Vashishta (force field) run on β-cristobalite silica (space group #122), +0.5% (001) biaxial strain finished: ΔE vs. the undeformed cell = 0.091 meV per atom, direction-averaged in-plane stress σ_ip (positive for tension) = 0.200 GPa
HSE06@PBE run on double perovskite LiSr2ReO6 (space group Fm-3m) finished: computed band gap E_g = 3.43 eV
optB88-vdW run on orthorhombic Rb5Cl3Br2 (space group #71), +1% (001) biaxial strain finished: ΔE vs. the undeformed cell = 0.749 meV per atom, direction-averaged in-plane stress σ_ip (positive for tension) = 0.315 GPa
GLLB-SC run on monoclinic Cd5HgSe5Te (space group #8) finished: computed band gap E_g = 0.79 eV
optB88-vdW run on GaBP2 (space group P-4m2) (remark: without LO-TO splitting) finished: top zone-centre optical mode = 656 cm^-1
HSE06 run on tetragonal Sn2Pb2Se3S (space group #139), at 1 GPa finished: computed band gap E_g = 0.00 eV
PBEsol run on rhombohedral lithium indium oxide (LiInO2) (space group #166), +1.5% [0001] uniaxial strain finished: atomic volume = 11.0 Å^3/atom
PBE+U run on orthorhombic Ta2Nd2EuO9 (space group #36) finished: atomic volume = 14.4 Å^3/atom
vdW-DF-C09 run on Sc2AgGeN4 (space group P-6m2) (remark: doubtful) finished: mean density of states in a window of roughly ±0.2 eV centred on E_F = 0.204 states/eV per atom
r2SCAN run on tetragonal hafnium titanate (HfTiO4) (space group #115) finished: atomic volume = 10.4 Å^3/atom
PBE run on orthorhombic VZrSiGe (space group #25), +2.4% (001) biaxial strain finished: mean density of states in a window of roughly ±0.2 eV centred on E_F = 0.891 states/eV per atom, ΔE vs. the undeformed cell = 11.96 meV per atom, direction-averaged in-plane stress σ_ip (positive for tension) = 4.647 GPa
EAM (force field) run on NiCu7 (space group Cmmm) finished: atomic volume = 11.7 Å^3/atom
MEAM (force field) run on rhombohedral Cu4Co3 (space group #166) finished: elastic stiffness c44 = 51.47 GPa
rev-vdW-DF2 run on rhombohedral GeBi2SeTe3 (space group #160) finished: formation enthalpy = -0.04 eV atom⁻¹
PBE run on ReMoS3Se, isolated sheet, in-plane ε_xx = ε_yy = +1% (remark: doubtful) finished: work function = 4.13 eV
PBE run on antimony selenide (Sb2Se3), isolated sheet, keeping the Sb2S3 lattice finished: ⟨d_NN⟩ = 2.667 Å, vertical distance between the top and bottom atoms = 5.704 Å, average distance from the Se site to the atoms in its nearest-neighbour shell = 2.717 Å